Calculated properties

1. Zn8Cr [I4/mmm]: DFT (r2SCAN) CIE 1976 lightness 88, CIE 1976 a* coordinate -1, b* 4, chroma in the CIE L*a*b* colour space 4
2. ZrAg5 [C2/m]: DFT (r2SCAN) CIE 1976 lightness 82, CIE 1976 a* coordinate 0.00, b* 5, chroma in the CIE L*a*b* colour space 5